Computed values

With HSE03, we obtain for a neutral Ta antisite on the Mo site (site 5 of 5) in TaWMo₁₄ (P4/mmm) (simulation box of 32 atoms) a density of states N(E) averaged over approximately E_F ± 0.4 eV of 0.433 states/eV per atom. With HSE06, we obtain for a Zn-on-In substitution (site 1 of 3) in Ag₂In (P6̄m2) (substituted fraction x = 1/16) (remark: doubtful) a density of states N(E) averaged over approximately E_F ± 0.4 eV of 0.218 states/eV per atom. Calculations on a neutral Al-site vacancy (next to 9 Al, 2 La and 1 Rh) in LaRhAl₁₁ (P1̄) (simulation box of 26 atoms) with vdW-DF-cx yield a density of states N(E) averaged over approximately E_F ± 0.4 eV of 0.413 states/eV per atom. Calculations on Ni₄Au (C2/m) with LDA yield a density of states N(E) averaged over approximately E_F ± 0.4 eV of 1.577 states/eV per atom, a spin polarisation in the vicinity of the Fermi level of -58.92 % and a maximum spin magnetic moment on a single atom of 0.610 μ_B. Calculations on a neutral Ca vacancy in CaRu2C2 (I4/mmm) (25-atom cell) with PBEsol yield a density of states N(E) averaged over approximately E_F ± 0.4 eV of 0.425 states/eV per atom. With GAM, we obtain for NaZr₃O₆ (Cm) a density of states N(E) averaged over approximately E_F ± 0.4 eV of 0.366 states/eV per atom. Calculations on In substituting for Ru (site 1 of 2) in Ru2IrCo3 (Amm2) (1 in 12) with r2SCAN yield a density of states N(E) averaged over approximately E_F ± 0.4 eV of 1.120 states/eV per atom, a spin polarisation in the vicinity of the Fermi level of 0.02 %, a net magnetic moment of the simulation cell (spin only) of 34.53 μ_B and a maximum spin magnetic moment on a single atom of 1.888 μ_B. Calculations on a neutral Al-on-Cu antisite in IrCu2Al3 (P4/mmm) (24-atom cell) with rev-vdW-DF2 yield a density of states N(E) averaged over approximately E_F ± 0.4 eV of 0.306 states/eV per atom. Calculations on a Cr-on-Fe substitution in Hf₂FeIr (P4/mmm) (substituted fraction x = 1/8) with r2SCAN yield a density of states N(E) averaged over approximately E_F ± 0.4 eV of 0.616 states/eV per atom, a spin polarisation in the vicinity of the Fermi level of 2.99 %, a net magnetic moment of the simulation cell (spin only) of 8.968 μ_B and a maximum spin magnetic moment on a single atom of 2.050 μ_B. With r2SCAN, we obtain for B2 ScPd a density of states N(E) averaged over approximately E_F ± 0.4 eV of 0.636 states/eV per atom. Calculations on W₃CoB₃ (Cmcm) with HISS yield a density of states N(E) averaged over approximately E_F ± 0.4 eV of 0.288 states/eV per atom. With HSEsol+SOC, we obtain for Y₂PtSi₃ (Fmmm) a density of states N(E) averaged over approximately E_F ± 0.4 eV of 0.299 states/eV per atom. With r2SCAN+rVV10+SOC, we obtain for Mo₃Pt₅ (Cmmm) a density of states N(E) averaged over approximately E_F ± 0.4 eV of 0.989 states/eV per atom. With HSE06, we obtain for an As-on-P substitution in Pd₅ZnP (P4/mmm) (substituted fraction x = 1/4) a density of states N(E) averaged over approximately E_F ± 0.4 eV of 0.275 states/eV per atom. With mBEEF, we obtain for a Bi-on-As substitution in ordered RhAs₀.₅Sb₀.₅ (P2₁/c) (Bi doping level: 12.5%) a density of states N(E) averaged over approximately E_F ± 0.4 eV of 0.444 states/eV per atom. With v2-sregTM, we obtain for a neutral Mg-on-Al antisite in MgRh2Al (P4/mmm) (32-atom cell) a density of states N(E) averaged over approximately E_F ± 0.4 eV of 0.340 states/eV per atom. With r2SCAN, we obtain for an In-on-Pt substitution in B20 PtAl (P2₁3) (substituted fraction x = 1/16) a density of states N(E) averaged over approximately E_F ± 0.4 eV of 0.188 states/eV per atom. With r2SCAN, we obtain for a Fe-on-Al substitution (next to 6 Al and 6 Nb) in Nb₃Al₅ (P4/mmm) (substituted fraction x = 1/20) a density of states N(E) averaged over approximately E_F ± 0.4 eV of 0.401 states/eV per atom, a spin polarisation in the vicinity of the Fermi level of -9.26 % and a maximum spin magnetic moment on a single atom of 2.723 μ_B. Calculations on FeCo2Ga (Fm-3m) with r2SCAN yield a density of states N(E) averaged over approximately E_F ± 0.4 eV of 0.420 states/eV per atom, a spin polarisation in the vicinity of the Fermi level of -12.01 % and a maximum spin magnetic moment on a single atom of 2.899 μ_B. With r2SCAN+SOC, we obtain for Zr₆AuAg (I4/mmm) a density of states N(E) averaged over approximately E_F ± 0.4 eV of 0.805 states/eV per atom. Calculations on a neutral Al-site vacancy in Ag₂CuAl (P2/m) (simulation box of 32 atoms) with vdW-DF yield a density of states N(E) averaged over approximately E_F ± 0.4 eV of 0.282 states/eV per atom. With r2SCAN, we obtain for Ba9Bi2AsO3 (P-3m1) a density of states N(E) averaged over approximately E_F ± 0.4 eV of 0.523 states/eV per atom and an enthalpy of mixing ΔH_mix from the Pm3̄m end members Ba₃BiO and Ba₃AsO of 4.005 meV per atom. With r2SCAN+D3(BJ)-ATM, we obtain for a neutral Sn antisite on the Ti site (8-fold site) in Ti₅Sn₃O (P6₃/mcm) (simulation box of 36 atoms) a density of states N(E) averaged over approximately E_F ± 0.4 eV of 0.656 states/eV per atom. Calculations on V₂HfTa₂C₅ (R3m) with r2SCAN yield a density of states N(E) averaged over approximately E_F ± 0.4 eV of 0.356 states/eV per atom. With HSE12, we obtain for Pd₄GeSe₈ (R3̄m) a density of states N(E) averaged over approximately E_F ± 0.4 eV of 0.341 states/eV per atom. With GFN1-xTB (tight binding), we obtain for a neutral Sn-site vacancy (next to 3 Ge and 1 Si) in ordered Sn₀.₁₂₅Ge₀.₂₅Si₀.₆₂₅ (P3m1) (simulation box of 48 atoms) a density of states N(E) averaged over approximately E_F ± 0.4 eV of 0.209 states/eV per atom. With optB86b-vdW, we obtain for a W-on-Nb substitution (site 1 of 3) in ordered Ta₁.₂₅Nb₀.₇₅C (Cm) (W doping level: 16.7%) a density of states N(E) averaged over approximately E_F ± 0.4 eV of 0.342 states/eV per atom. With BLYP, we obtain for a neutral interstitial N atom in Pt₂Pd₅Al (Pbam) (simulation box of 32 atoms) a density of states N(E) averaged over approximately E_F ± 0.4 eV of 0.893 states/eV per atom. Calculations on a neutral Ru antisite on the Zr site (site 3 of 3) in Zr₅Ru₆Al (Immm) (simulation box of 24 atoms) with rev-vdW-DF2 yield a density of states N(E) averaged over approximately E_F ± 0.4 eV of 0.535 states/eV per atom. With vdW-DF3-opt2, we obtain for a Sc-on-Hf substitution (14-fold site) in Hf₂NiCu₃Al₂ (P3m1) (substituted fraction x = 1/8) a density of states N(E) averaged over approximately E_F ± 0.4 eV of 0.461 states/eV per atom. Calculations on a neutral Y-site vacancy (next to 6 Al, 12 Ni and 2 Y) in YNi₃AlB (P6/mmm) (simulation box of 36 atoms) with r2SCAN yield a density of states N(E) averaged over approximately E_F ± 0.4 eV of 0.489 states/eV per atom. With r2SCAN, we obtain for CoPtNi₆ (P4/mmm) a density of states N(E) averaged over approximately E_F ± 0.4 eV of 1.091 states/eV per atom, a spin polarisation in the vicinity of the Fermi level of -71.04 % and a maximum spin magnetic moment on a single atom of 2.028 μ_B.